First-principles data

* H2S on α-cristobalite SiO2(101) with 4.9 F/nm², coverage 0.61 per nm², intact: HSE06-D3//r2SCAN+rVV10 (remark: not checked against measurements) energy of adsorption, negative when adsorption is favorable -0.27 eV